Simulation summary

compound, space group, case, theory, remark, result
baddeleyite-type HfO2, -, "substitutional phosphorus on the hafnium site (P_Hf), charge +1, P relaxed off the site", DFT-PBEsol, -, d(P–O) for the nearest O atom among the neighbours of P and of its original site 1.55 Å; radial force constant for the shortest P–O contact (counting O atoms neighbouring P or its unrelaxed site) 28.2 eV/Å²; d(P–O) for the 2nd–3rd closest O neighboring P or its starting site 1.56 Å; P–O stretching force constant for the 2nd to 3rd nearest O atoms among the neighbors of P and of its initial site 25.3 eV/Å²; 4th shortest P···O contact distance among O atoms adjacent to P or to its initial position 1.61 Å; stretching constant k(P–O) for the 4th nearest O among atoms neighboring P or its starting site 19.0 eV/Å²
gas-phase dissociative ionization e⁻ + MeNO2 → NO2 + CH3⁺ + 2 e⁻, -, parent molecule: nitromethane, r²SCAN-D4//ωB97X-D3(BJ), -, thermochemical threshold at 0 K 12.39 eV
Bi at the Σ5 (210)[001] symmetric tilt grain boundary in fcc Cu, -, one solute atom per 0.86 nm², DFT-PBEsol, only its sign in r2SCAN was checked against measurements, "Rice-Wang change in work of separation per solute atom, solute at its most stable site on either fracture surface (negative if embrittling) -1.77 eV"
amorphous Si3N4 with 4.3 NH2 and 4.3 NH per nm², -, "reaction [C4H10N]H* + HfCp(NMe2)3 → [C4H10N]Hf(C5H5)(NMe2)2* + HNMe2 (HfCp(NMe2)3 = (cyclopentadienyl)tris(dimethylamido)hafnium) at a full inhibitor layer of butylamine (bound by BuNH2 → C4H11N*; 1.7 per nm²), 1.16 nm² cell, gas at 10 Pa", transition-state theory on rev-vdW-DF2//r²SCAN+rVV10, "not checked against measurements; a product has no bond to the surface, and might desorb; an unconfirmed saddle; its edge-sharing tetrahedra may be unusually reactive; one patch of a glass that a learned potential made; other bonds change too; the slab has a lower form; with estimated vibrations", "log10 of the net rate per site in s⁻¹ at 150 °C, for this reaction in the absence of competing ones -4.2; log10 of the net rate per site in s⁻¹ at 250 °C, for this reaction in the absence of competing ones -4.1; log10 of the net rate per site in s⁻¹ at 350 °C, for this reaction in the absence of competing ones -4.0"
4H-SiC, P63mc, "substitutional barium on the carbon site (Ba_C), on the 2b site with 4 Si neighbours at a mean 1.88 Å", G0W0 from r²SCAN + r²SCAN relaxation energies, the host's gap may be too narrow; not converged with the cell's size; not checked against measurements, (-1/-2) double acceptor level above the valence band 2.86 eV
amorphous SiO2 surface bearing 4.1 OH groups per nm², -, "reaction O-H* + Hf(NEtMe)4 → O-Hf(NEtMe)3* + HNEtMe (Hf(NEtMe)4 = tetrakis(ethylmethylamido)hafnium) at a full inhibitor layer of bis(dimethylamino)dimethylsilane (bound by SiMe2(NMe2)2 + H* → SiC4H12N* + C2H7N; 2.1 per nm²), 1.45 nm² cell, gas at 10 Pa", transition-state theory on r²SCAN+rVV10, "not checked against measurements; from a constrained structure, not a true saddle; one patch of a glass that a learned potential made; the slab has a lower form; with estimated vibrations", "Arrhenius activation energy referenced to the adsorbed state at 250 °C 0.82 eV; log10 of the attempt frequency for reaction from the adsorbed state in s⁻¹ at 250 °C 8.7; lg(k/s⁻¹) for the reaction starting from the adsorbed state, 250 °C 0.8; log10(k_−1/s⁻¹) for the reverse step at 250 °C 2.2; log10 of the fraction of impinging molecules that react at 250 °C -13.1"
gaseous Ni(NH2)2, -, name: diamidonickel, r²SCAN-D4//ωB97X-D3(BJ), "the singlet is spin-contaminated, so the true gap may differ much", relative electronic energy of the singlet (triplet = 0) 0.15 eV
"P–Sn pair (neutral atoms, isolated)", -, "lowest electronic state found, relative to the separate atoms", scalar-relativistic ωB97M-V, not checked against measurements, E_int at R = 2 Å -1.800 eV; E_int at R = 2.2 Å -2.693 eV
rutile SnO2, P42/mnm, "substitutional zinc on the tin site (Zn_Sn), charge -2, no free-carrier scattering, 1e20 defects/cm³, averaged over directions", HSE06 (partly with r²SCAN force constants) + T-matrix and Boltzmann transport, the same calculation in r2SCAN missed its lab check on dopants that give free carriers; the change in the bonds probably reaches beyond the atoms calculated, phonon thermal conductivity at 300 K with the defect's mass mismatch but unchanged force constants 44.2 W m-1 K-1
interstitial O in a stack of amorphous Al2O3 between W(110) electrodes with 6.2 more O per nm², -, "1.4 Å from the electrode's outer plane at interface 1, 8.8×10¹³ per cm²", DFT-r2SCAN, one site in one model; not checked against measurements, "E_f(EF,electrode) relative to molecular O2 -4.41 eV"
elementary step SiBr2I* + * → SiBrI* + Br* on tetragonal WSi2(112) with Si termination, -, -, harmonic transition-state theory on r²SCAN+rVV10//rev-vdW-DF2, the same calculation in rev-vdW-DF2 missed its lab check on barriers; the saddle is mainly another motion than the bond's breaking, "log10 k_fwd (s⁻¹) at 200 °C 11.2; log10 k_fwd (s⁻¹) at 300 °C 11.4; log10 k_fwd (s⁻¹) at 400 °C 11.5; log10 of the reverse rate constant in s⁻¹ at 300 °C, per site at unit coverages 6.1"
a-InGaZnO4 at a low density of 5.24 g/cm³, -, "O atom (bonded to 2 In and 1 Zn; 3.57 Å from the defect) at an O vacancy (charge +2; the missing O was bonded to 1 In, 1 Ga and 1 Zn; nearest metals In at 2.3 Å, Zn at 2.4 Å, Ga at 2.8 Å, In at 3.1 Å and Ga at 3.4 Å)", DFT-r2SCAN, "not checked against measurements; a learned potential made the glass; without the cell's charged background, about 0.2 eV higher per unit of positive charge; with the core hole its sign may differ", "initial-state O 1s core-level binding energy shift relative to the O average in the defect-free film 0.36 eV; O 1s binding energy shift without final-state effects, relative to the same atom in the absence of the defect 0.17 eV"